RPBE//rev-vdW-DF2 run on the reaction Mo((CH3)3CN)2Cl2* → Mo((CH3)3CN)2Cl* + Cl* on Mo(110) precovered with 5.7 CH3 per nm², 1.75 nm² cell (remark: the saddle has no imaginary mode on a rigid slab) finished: apparent activation energy relative to the gas-phase reactant = 1.69 eV
PBEsol on r2SCAN geometries run on cubic Ni-Al compound NiAl in Pm-3m, vacancy-mediated migration of Sb, Al sublattice, paired with V_Al, rich limits at the elemental references or the onset of spontaneous vacancy formation, other compounds not considered (remark: the same calculation in r2SCAN missed its lab check; an upper bound; diffusion in real samples may be far faster) finished: activation energy of diffusion with equilibrium vacancies, Ni-rich = 2.49 eV, activation energy of diffusion with equilibrium vacancies, Al-rich = 3.61 eV
PBEsol on rescaled r2SCAN geometries run on orthorhombic TiSi₂ (titanium silicide) in Cmcm, free-standing 1.58 nm thick (010) film, [100] transport at 300 K, 11 atomic layers, two Si-terminated surfaces with an as-cut outer Si–Ti interlayer distance of 1.99 Å (remark: not checked against measurements) finished: ballistic conductance per unit width = 10.3 G₀/nm, conductance per unit cross-section in the ballistic limit = 0.510 ×10¹⁵ S/m², ratio of ballistic conductance per cross-sectional area to that of the bulk = 1.35, conductivity normalised by its bulk value at the same constant τ = 1.38
PBEsol on rescaled r2SCAN geometries run on cubic Pt in Fm-3m, I trapped at a vacancy, I neighboring 12 Pt, incl. vacancy formation, μ_I from I2(g) (remark: not checked against measurements; run without spin, though r2SCAN would give the crystal moments) finished: solution energy without ZPE correction = 2.00 eV, ΔE_sol (with r2SCAN ZPE correction) = 2.01 eV
HSE06 run on rhombohedral BaTiO3 in R3m, interstitial N finished: dNN(N–O) at q = +5 = 1.23 Å, dNN(N–O) at q = +3 = 1.25 Å, dNN(N–O) at q = +2 = 1.35 Å, dNN(N–O) at q = 0 = 1.30 Å, dNN(N–O) at q = -1 = 1.38 Å
r2SCAN+rVV10 run on adsorbed Bi 2-mer on clean rutile-type TiO₂(110), most favorable adsorption geometry found, cluster unreacted with the surface (remark: this method missed its lab check; depends on the slab's thickness) finished: energy gain per atom on clustering of isolated adatoms (positive if clustering is favourable) = 0.73 eV, energy to remove one atom from the cluster as an isolated adatom = 1.46 eV, Eb/n relative to isolated gas-phase atoms (positive = bound) = 1.67 eV
PBEsol on HSE06 geometries run on alpha-quartz SiO2 in P3221, Hf on Si's site next to Zr on Si's site, charge -1, spin 1/2, about C1 symmetry, nucleus: Zr with 4 O at 1.97 to 2.00 Å, part of the defect and with the most spin (remark: not checked against measurements; a lower, rearranged state exists; the sign means little, as η is near 1) finished: e²qQ/h (⁹¹Zr) = 54.5 MHz
HISS run on hydrogen interstitial near the heterointerface of an amorphous Y₂O₃ film on amorphous SiO₂, host a-Y₂O₃, depth from interface 1: 3.7 Å, bonded neighbors: 1 O at q = +1, 3 Y at q = -1, Fermi level: VBM of a-Y₂O₃, reservoir: H₂ molecules (remark: one site in one model; includes a wider rearrangement of the stack; its depth differs with its charge; not checked against measurements) finished: formation energy (q = -1) = 3.79 eV
r2SCAN on HSE06 geometries run on beta-Ga2O3 in C2/m, Fe on Ga's site next to Zn on Ga's site, charge -1, spin 5/2, on the Ga site with 4 O at a mean 1.84 Å and the Ga site with 6 O at a mean 2.00 Å, about C1 symmetry, nucleus: O with 3 Ga at 1.86 to 2.08 Å and 1 Fe at 2.07 Å, 2.07 Å from the atom with the most spin (remark: in a test radical the isotropic part was over 25% off the all-electron value) finished: isotropic part of the ¹⁷O hyperfine tensor = -11.3 MHz, ¹⁷O dipolar hyperfine coupling T (A∥ = a_iso + 2T) = -3.06 MHz
r2SCAN molecular dynamics run on rearranged form of bare β-Si3N4(0001), one impact of a neutral 50 eV Ar atom, incident along the normal, on a line that passes 1.78 Å from N 0.8 Å below the top and 0.46 Å from Si 1.9 Å below the top, slab at 0 K (remark: one trajectory, not a mean) finished: largest depth attained by Ar along the inward normal from the uppermost host atom (negative above it) = 1.11 Å, minimum projectile–N distance along the trajectory = 1.81 Å, minimum projectile–Si distance along the trajectory = 1.40 Å, peak recoil kinetic energy of any single Si atom in the slab = 14.96 eV, peak recoil kinetic energy of any single N atom in the slab = 10.59 eV
DLPNO-CCSD(T)/CBS//B3LYP-D4 plus ωB97M-V/SMD solvation with no outer waters run on reaction of [Pt(OH)₄(H₂O)₂] with C₃H₄O₄ in water to give [Pt(C₃H₂O₄)(OH)₂(H₂O)₂] and 2 H₂O, ligand, in any protonation state: malonate (remark: not checked against measurements, and ωB97M-V/SMD's mean absolute error on binding constants is 9.3 log units) finished: log10(Keq) at T = 25 °C = 10.3
LAK on r2SCAN geometries run on amorphous Ga-Zn mixed oxide with a molar Ga-to-Zn ratio of 5:1, O atom (bonded to 2 Ga and 1 Zn; 3.61 Å from the defect) at interstitial H (charge -1; as a hydroxyl; nearest metals Zn at 2.5 Å, Ga at 2.5 Å, Ga at 2.6 Å, Ga at 2.6 Å and Ga at 2.8 Å) (remark: such values missed their lab check; a learned potential made the glass; metals trap two of the electrons) finished: ¹⁷O C_Q = 5.25 MHz
ωB97X-D3(BJ) run on transition state for conversion of SiH₂I₂ and CH₃SH into SiHI₂SCH₃ and H₂ by homogeneous vapor-phase protonolysis, reaction path with spin multiplicity 1 finished: r(Si–H) for the bond being broken = 1.67 Å, order of the breaking silicon-hydrogen bond from Mayer analysis = 0.60, r(H–S) for the bond being broken = 1.52 Å, order of the breaking hydrogen-sulfur bond from Mayer analysis = 0.57, Si-S distance (forming bond) = 2.27 Å, Mayer bond order of the forming Si-S bond = 0.83
r2SCAN ΔSCF run on amorphous In-Zn mixed oxide with a molar In-to-Zn ratio of 2:1, nearest metal to an H on metal at an O vacancy holding one H (charge -1; with two electrons trapped on metals) (remark: not checked against measurements; a learned potential made the glass; without the cell's charged background, about 0.2 eV higher per unit of positive charge; most sites may ionize in a larger cell; some sites aren't minima in HSE06; some sites include a lasting rearrangement of the glass; most sites are probably less stable than at charge +1) finished: site-averaged In 3d CLS (12 In sites, site BE minus mean In BE in the defect-free film) = 0.02 eV, lowest shift in In 3d core-electron binding energy (ΔCEBE) among 12 indium sites, measured from the indium mean in the defect-free film = -0.25 eV, ΔBE(In 3d) relative to the In mean in the defect-free film (max of 12 In sites) = 0.34 eV, In 3d XPS binding energy shift from the indium average of the defect-free film, mean of the 7 sites coordinated to 4 O and 1 H = 0.06 eV, In 3d XPS binding energy shift from the indium average of the defect-free film, mean of the 4 sites coordinated to 5 O and 1 H = -0.01 eV, site-averaged Zn 2p CLS (8 Zn sites, site BE minus mean Zn BE in the defect-free film) = 0.23 eV
r2SCAN+rVV10//rev-vdW-DF2 run on SiH₃SiH₂SiH₂ on the Si-terminated (10-12) surface of NbSi₂ precovered with 9.1 Cl/nm², in-plane cell area 1.53 nm² (remark: the same calculation in rev-vdW-DF2 missed its lab check on clean surfaces; the surface itself rearranges; the layer rearranges into a higher form than its reference, and a lower one may exist; an adsorbed state may be short-lived; the layer has a lower arrangement that the search missed; the search may have missed a lower arrangement of the layer; may include a further rebuilding of the surface) finished: adsorption energy difference from the bare surface (positive if weaker) = 0.93 eV
rev-vdW-DF2//r2SCAN+rVV10 run on otherwise Cl-covered Si(001)-2×1, reaction I* + H* → HI(g) (recombinative desorption) at the two atoms of one dimer (Si-I and Si-H), 2.36 nm² cell (remark: r2SCAN+rVV10 missed its lab check on barriers; the saddle may be that of another motion) finished: reaction barrier = 2.19 eV, ΔE‡_rev (adsorbed products → TS) = 0.12 eV, effective barrier with desorption included (largest climb from any state to a later one along the reaction path) = 2.88 eV